RPBE predicts that grain-boundary diffusion of P in the Σ9 (114)[1-10] symmetric tilt boundary of bcc Mo (remark: the same calculation in r2SCAN missed its lab check) has an energy of the substitutional P above the most stable state of P there of 0.00 eV and an energy of the P interstitial or interstitialcy above the most stable state of P there of 0.12 eV. DFT-HSE06 predicts that aluminum-site lithium (Li(Al)) in ordered Ga0.25Al0.75P (space group P-43m, no. 215) (ordered phase of the alloy) has a zero phonon line (electron capture at charge -1) of 1.52 eV, a relaxation energy (electron capture at charge -1) of 0.36 eV, a mean phonon energy (electron capture at charge -1) of 37 meV, a lower bound on the Huang Rhys factor (electron capture at charge -1) of 9.7, a classical barrier to nonradiative capture (electron capture at charge -1) of 0.94 eV and an emission peak if radiative (electron capture at charge -1) of 1.16 eV. PBE0-D3(BJ)//ωB97X-D3(BJ) predicts that gaseous YH(NEtMe)2 (name: bis(ethylmethylamido)hydridoyttrium) (remark: not checked against measurements) has a vertical ionization energy of 7.23 eV, an adiabatic ionization energy (the cation is rearranged) of 6.84 eV, a vertical electron affinity of 0.27 eV, an adiabatic electron affinity of 0.54 eV and an anion vertical detachment energy of 0.77 eV. RPBE//rev-vdW-DF2 predicts that Ti(CH3CH(CH2)O)(CH3CH(CH3)O)3 adsorbed on Si/Ti-terminated Ti5Si3(0001) (remark: the same calculation in rev-vdW-DF2 missed its lab check; the program warned about an electronic state) has a formation energy (against Ti(s), CH4(g), H2O(g) and H2(g)) of 6.45 eV. DD-PBE0 on HSE06 geometries predicts that silicon-site arsenic complexed with carbon-site boron (As(Si)–B(C)) in 4H-carborundum (space group P63mc, no. 186) (4H polytype, charge +1, spin 1/2, on the quasi-cubic site of C and the quasi-cubic site of Si, about C1 symmetry, nucleus: Si with 3 C at 1.87 to 1.90 Å and 1 B at 2.00 Å, 2.0 Å from the atom with the most spin) (remark: probably depends on the cell's size) has a net spin on the atom (in its Voronoi cell) of 0.063 electrons. r²SCAN-D4/SMD//B3LYP-D4 with no outer waters predicts that the aqueous conversion of [Ta(C6H5O3)(OH)4] (distorted octahedral, singlet, ligand bound by 1 carbonyl O and 1 phenolic O) to [Ta(C6H5O3)(OH)4(H2O)] (octahedral, singlet, ligand bound by 1 phenolic O) (balanced by liquid water; ligand, in any protonation state: maltolate) (remark: not checked against measurements) has a standard Gibbs energy change at 25 °C of 25.3 kJ/mol. HSE06+D3(BJ) gives a near-interface oxygen interstitial in a-HfO2/ML-WS2 (0.3 Å into the monolayer WS2 from interface 1, bonded to 3 Hf at charge +1, bonded to 3 Hf at charge -2) (remark: one site in one model; a metastable level; its depth differs with its charge; this method missed its lab check) a transition level above valence band of monolayer WS2 (-1/-2) of 0.24 eV, a transition level below conduction band of monolayer WS2 (-1/-2) of 1.83 eV, a transition level above valence band of amorphous HfO2 (-1/-2) of 1.51 eV and a transition level below conduction band of amorphous HfO2 (-1/-2) of 4.05 eV. RPBE on r²SCAN geometries predicts that a substitutional scandium impurity (Sc(Cu)) in Cu (copper) (space group Fm-3m, no. 225) (remark: not checked against measurements) has a solution energy (against bulk Sc) of -0.22 eV. HISS gives Ti on Ga's site in zinc-blende GaSb (space group F-43m) (net spin 1 μB at charge 0 and 2 μB at charge -1) (remark: from an extrapolated curve; such barriers missed their lab check, and real ones can be far lower) a classical capture barrier from the configuration-coordinate curves (hole capture at charge -1) of 0.49 eV. rev-vdW-DF2 predicts that Ru(CH3)Cp(CO)2 adsorbed on Ru(0001) precovered with 6.3 CH3 per nm² (A = 1.59 nm²) (remark: the layer rearranges into a higher form than its reference, and a lower one may exist; the search may have missed a lower arrangement of the layer) has a shortest bond from adsorbate Ru to surface Ru of 2.84 Å, a shortest bond from adsorbate C to surface Ru of 2.09 Å, a shortest bond from adsorbate O to surface Ru of 2.13 Å, a longest Ru-C bond length within the adsorbate of 2.35 Å, a longest C-C bond length within the adsorbate of 1.45 Å and a C-O bond length within the adsorbate of 1.26 Å. HSE06-D3(BJ)//r²SCAN+rVV10 gives the etch step (*N)2SiF2 + H2O(g) + H2O(g) → (*N)SiF2(OH) + *NH + H2O(g) (H2O breaking the Si-N back bond, with a second H2O as the proton's relay; once the site has reacted with 1 HF; the site also has a dative bond to *NH2) on β-Si3N4(0001) surface with 6.0 NH2 groups and 6.0 NH groups per nm² (in-plane cell area of 1.50 nm²) a theoretical gap of the thin slab with its surface states (before the step) of 4.40 eV, a highest occupied level of the slab (before the step, relative to vacuum) of -5.19 eV and a lowest unoccupied level of the slab (before the step, relative to vacuum) of -0.79 eV. DFT-r2SCAN gives H in fcc Ir: grain-boundary diffusion, Σ9 (114)[1-10] symmetric tilt (remark: this method missed its lab check) an energy of the substitutional H above the most stable state of H there of 0.81 eV and an energy of the interstitial H above the most stable state of H there of 0.00 eV. PBEsol ΔSCF on r²SCAN+rVV10 geometries predicts that an F atom (in C5HF4O2; bonded to C; one of 4 alike) of reacted hexafluoroacetylacetone (enol) (split into C5HF4O2 (on Ti), 2 × F (on Ti) and H (on Ti)) on pristine Ti(0001) (adsorbed at an areal density of 0.84/nm²) (remark: not checked against measurements; other products may be lower) has a core-level F 1s binding-energy shift (relative to F bonded to C in gaseous Hhfac, a mean over 6 such atoms, after adding the adsorbate-free surface's work function) of -2.04 eV. r²SCAN ΔSCF on r²SCAN+rVV10 geometries gives a surface O atom (bonded to Si, and to V of the adsorbate; 0.1 Å above the adsorbate-free surface's top heavy atom) beside the adsorbed product of the step O-VOCl2* + NH3 → O-VOCl(NH2)* + HCl (earlier: VOCl3 binds at O-H and loses Cl as HCl) on OH-terminated α-cristobalite SiO2(101) bearing 4.9 single Si–OH groups per square nanometer (adsorbed at an areal density of 0.61/nm²) (remark: its lab check passed, but had no case like this; the product may have lower forms) a core-level O 1s binding energy (from the vacuum level of the adsorbate-free surface, calibrated to one measured line) of 537.52 eV, a core-level O 1s binding-energy shift (relative to the substrate's own line) of -0.45 eV, an initial-state part of the O 1s shift (relative to the substrate's own line) of 0.42 eV and a final-state (screening) part of the O 1s shift (relative to the substrate's own line) of -0.87 eV. RPBE//r²SCAN+rVV10 gives the etch step *Al + *OH + HCl(g) → *Al-Cl + H2O(g) (HCl turning OH into H2O) on alpha-Al2O3(1-102) bearing 4.1 terminal OH/nm² and 4.1 bridging OH/nm² (in-plane cell area of 1.22 nm²) (remark: not checked against measurements) a reaction energy (from the separated reactants to the separated products) of 0.07 eV, a reaction energy (from the separated reactants to the separated products, at the best site found) of -0.28 eV and a reaction energy (from the separated reactants to the adsorbed products, before desorption) of -0.85 eV. ωB97M-V/C-PCM//B3LYP-D4 predicts that H2O2-mediated Ti–O bond scission in the TiO2 model cluster Ti(OH)F2-OTi(OH)3 in water without cleavage of the etchant's O–O bond (microsolvated by 3 extra waters, 1 mol/L etchant, metal binds the entering ligand first) (remark: this method missed its lab check; includes the metal's uptake of water; the metal may hold too few waters; forms with a further bridge, which can be much lower, were left out) has a Gibbs energy of the reactant complex relative to the separated reactants (25 °C) of -37.9 kJ/mol, a Gibbs energy of the first transition state relative to the separated reactants (Ti-O forms, 25 °C) of -13.7 kJ/mol, a Gibbs energy of the first intermediate relative to the separated reactants (with the bond whole and a new group other than water on the metal, 25 °C) of -35.6 kJ/mol, a Gibbs energy of the second transition state relative to the separated reactants (H transfer, 25 °C) of -30.2 kJ/mol, a Gibbs energy of the second intermediate relative to the separated reactants (with the bond whole and a new group other than water on the metal, 25 °C) of -52.8 kJ/mol and a Gibbs energy of the third transition state relative to the separated reactants (2 H transfers, 25 °C) of -41.0 kJ/mol.